Simulation summary

## Mg2Cu3S4Te (R3m), -3% uniaxial strain along [0001]
r²SCAN results
remark: without LO-TO splitting
highest optical phonon frequency at Γ: 411 1/cm